Calculated properties

According to rVV10, Bi at the Mo position (site 2 of 2) in orthorhombic ReMo2ZrS8 (#25) (1/4 substitution) has an energy of substitution of 3.83 eV.

At the r2SCAN+D3(BJ)-ATM level, a gold dopant on a zinc site (Au$_\text{Zn}$) (next to 4 Te) in ordered ZnS$_{0.2}$Se$_{0.4}$Te$_{0.4}$ (No. 119) (1 out of 15) shows an energy of substitution of 1.65 eV.